{"compound": "bare Ru(0001)", "system": "bis(ethylcyclopentadienyl)ruthenium adsorbed on a full inhibitor layer of 2,2,6,6-tetramethyl-3,5-heptanedione (enol) (bound by Hthd → C11H19O2* + ½ H2; 1.9 per nm²), 1.57 nm² cell", "method": "rev-vdW-DF2//r²SCAN+rVV10", "remark": "not checked against measurements", "molecular adsorption energy (negative if bound) [eV]": -0.56}
{"compound": "gas-phase ligand exchange Rh(cod)Cp + AlCl3 → Rh(cod)Cl + AlCpCl2", "system": "cod: 1,5-cyclooctadiene", "method": "transition-state theory with Eckart tunneling on r²SCAN-D4//ωB97X-D3(BJ)", "remark": "not checked against measurements; in ωB97M-V at 300 °C it's limited by the products' separation, so only an upper bound; overstated, as the saddle lies below the reactants", "log₁₀ of the rate coefficient in cm³ molecule⁻¹ s⁻¹ at 100 °C in the high-pressure limit": -25.4, "log₁₀ of the rate coefficient in cm³ molecule⁻¹ s⁻¹ at 200 °C in the high-pressure limit": -21.7, "log₁₀ of the rate coefficient in cm³ molecule⁻¹ s⁻¹ at 300 °C in the high-pressure limit": -19.2, "log₁₀ of the rate coefficient in cm³ molecule⁻¹ s⁻¹ at 400 °C in the high-pressure limit": -17.5}
{"compound": "gas-phase reaction Ru(C2H5)Cp(CO)2 + Si(OH)(NH2)3 → Ru(OSi(NH2)3)Cp(CO)2 + C2H6", "system": "second reactant: a molecular model of a silanol on nitride; surface modeled: silicon nitride", "method": "transition-state theory with Eckart tunneling on PBE0-D3(BJ)//ωB97X-D3(BJ)", "remark": "not checked against measurements", "log₁₀ of the rate coefficient in cm³ molecule⁻¹ s⁻¹ at 100 °C in the high-pressure limit": -42.6, "log₁₀ of the rate coefficient in cm³ molecule⁻¹ s⁻¹ at 200 °C in the high-pressure limit": -37.1, "log₁₀ of the rate coefficient in cm³ molecule⁻¹ s⁻¹ at 300 °C in the high-pressure limit": -33.5, "log₁₀ of the rate coefficient in cm³ molecule⁻¹ s⁻¹ at 400 °C in the high-pressure limit": -30.9}
{"compound": "Al-terminated θ-CuAl2(001) with 16.0 O atoms per nm², deposited at random and annealed", "system": "mean of 2 samples, 144 Å² surface cell", "method": "r²SCAN + Boltzmann transport", "remark": "this method missed its lab check on pure metals", "1 − p, with p the Fuchs specularity parameter (0 for specular reflection)": 0.807, "thickness-normalised excess resistivity Δρ·d for one surface of a thick film [μΩ cm nm]": 16.06}